Calculated properties

DFT-r2SCAN predicts that hexagonal AlAsC2Ta4 (space group P-6m2, No. 187) has a σ_abs/V for a small spherical nanoparticle in water at λ = 400–700 nm of 12 μm²/μm³ and a σ_abs/V for a small spherical nanoparticle in water at λ = 700–1350 nm of 5.3 μm²/μm³.